Computed values

## S-adsorbed Ni(100) (θ = 16.7 S/nm², initially adsorbate-free surface), reaction H2S(g) → S(surface) + H2(g), A = 0.96 nm² per surface cell
rev-vdW-DF2//r²SCAN+rVV10 results
remark: r2SCAN+rVV10 missed its lab check; a rebuilt layer, which a real surface needn't reach; its electronic state is in doubt
ΔE_r averaged over coverage from 0 to this value: -1.49 eV